First-principles data

ordered SnAs₀.₅P₀.₅ (space group P4/mmm); PBEsol; excess enthalpy over a mechanical mixture of Fm-3m SnP and Fm-3m SnAs 14.56 meV/atom